DFT results

At the r2SCAN level, Be2Fe on O-terminated diamond(111) shows an interface energy per unit area of -6.94 J/m2. According to r2SCAN+rVV10, Pnma HfSi(210) on P4/mmm TiAlN2(001) [rock salt (100)] has an interfacial work of separation of 2.27 J/m2, a shortest interfacial contact distance of 2.38 angstrom and a contact potential difference Φ(HfSi) − Φ(TiAlN2) of 2.53 eV. At the HSE06 + spin-orbit coupling level, Zn0.4375Cd0.375Mg0.1875S0.1875Te0.8125/Hg0.375Cd0.625S0.6875Te0.3125, (001) orientation, at the in-plane lattice constant of ZnTe shows a conduction-band edge of Hg0.375Cd0.625S0.6875Te0.3125 above that of Zn0.4375Cd0.375Mg0.1875S0.1875Te0.8125 of -1.173 eV, a valence-band edge of Zn0.4375Cd0.375Mg0.1875S0.1875Te0.8125 above that of Hg0.375Cd0.625S0.6875Te0.3125 of 0.182 eV, a theoretical band gap E_g of Zn0.4375Cd0.375Mg0.1875S0.1875Te0.8125 of 1.734 eV and a theoretical band gap E_g of Hg0.375Cd0.625S0.6875Te0.3125 of 0.743 eV. According to r2SCAN+rVV10 with HSE06 band edges, a film of rhombohedral GaF3(10-14) on cubic YN(100) has a valence-band edge of GaF3 above that of YN of -6.55 eV and a conduction-band edge of GaF3 above that of YN of 0.15 eV. At the r2SCAN level, Lu3W on amorphous Al2O3 (remark: a learned potential made the glass; this method failed a lab check: effective work function on HfO₂) shows an effective workfunction Φ_eff of 3.442 eV. At the r2SCAN+rVV10 with HSE06 band edges level, the Pd(001)/SnO2(100) interface shows an n-SBH of 0.09 eV. At the r2SCAN+rVV10 with HSE06 band edges level, a film of tetragonal CdZnTe2(100) [zincblende (110)] on chalcopyrite AgInTe2(110) (remark: not checked against measurements) shows a valence-band edge of CdZnTe2 above that of AgInTe2 of -0.18 eV and a conduction-band edge of CdZnTe2 above that of AgInTe2 of 0.56 eV. At the r2SCAN with HSE06 band edges level, the Co3Ta/a-ZrO2 interface (remark: a learned potential made the glass; doubtful) shows a p-SBH of 3.803 eV. According to r2SCAN+rVV10, a cubic Ba3SnO(100)/tetragonal BaTiO3(110) stack has a shortest interfacial contact distance of 2.54 angstrom and an interface dipole of -1.00 eV. At the r2SCAN+rVV10 level, a hexagonal Al5C3N(0001)/orthorhombic Tl2BeF4(100) stack shows an interfacial work of separation of 0.58 J/m2, a shortest interfacial contact distance of 1.90 angstrom and an interface dipole of 0.84 eV. According to r2SCAN+rVV10 with HSE06 band edges, Fm-3m Ag(111) on R-3c CaCO3(10-11) (remark: this method failed a lab check: a barrier's change between two metals on one substrate) has an n-SBH of 3.60 eV and a p-SBH of 3.53 eV. According to r2SCAN+rVV10 with HSE06 band edges, a film of trigonal HfS2(0001) on orthorhombic V2MoO8(010) has a valence-band edge of HfS2 above that of V2MoO8 of 1.10 eV and a conduction-band edge of HfS2 above that of V2MoO8 of 1.00 eV.